Calculated properties

bare ($\bar{1}$11) surface of monoclinic ZrO$_{2}$, Ge atom (in Cl3Ge; bonded to 3 Cl, and to O of the surface) of reacted GeCl4 (split into Cl3Ge (on O and Zr) and Cl (on Zr)), areal coverage of 0.75 per square nanometer | r2SCAN+rVV10 (remark: other products may be lower) | shortest bond length Ge-Cl 2.10 Å | longest bond length Ge-Cl 2.18 Å | bond length Ge-O (to the surface) 1.72 Å | height above the adsorbate-free surface's top heavy atom 1.7 Å